When an O atom (neighbours Ga at 1.90 Å (which has 4 O), Ga at 1.90 Å (4 O), Ga at 1.98 Å (4 O)) in amorphous InGaZnO4 (cooled at 3 K/ps) (defect-free, quenched sample 3, 1 eV broadening, energy scale calibrated to ZnO's measured peak) is calculated with r2SCAN with a full core hole (remark: not checked against measurements; a learned potential made the glass), the peak absorption cross section at the oxygen K edge (1st peak out of 2) is 1.14 Mb and the X-ray absorption cross-section σ at the 2nd of 2 O K-edge peaks is 1.00 Mb.